At the r²SCAN+rVV10 level, the ligand transfer F* + Sn(acac)2 → acac* + SnF(acac), which hands acac to the added Al atom (originally bonded to 5 F) on α-AlF3(01-12) with an added AlF3 monomer (cell area 1.92 nm²) shows an interatomic O-Al distance in the activated complex (bond made by the reaction) of 2.56 Å, an interatomic Sn-F distance in the activated complex (bond made by the reaction) of 2.69 Å, a Sn-O interatomic distance at the saddle point, shorter of two bonds the reaction breaks of 2.24 Å, a Sn-O distance at the transition state, a bond that the reaction breaks, longer of two of 2.36 Å, a fluorine-aluminum distance in the transition-state geometry, for the bond that breaks of 1.65 Å and a lower bound on the imaginary frequency of the first-order saddle point of 86 cm^-1.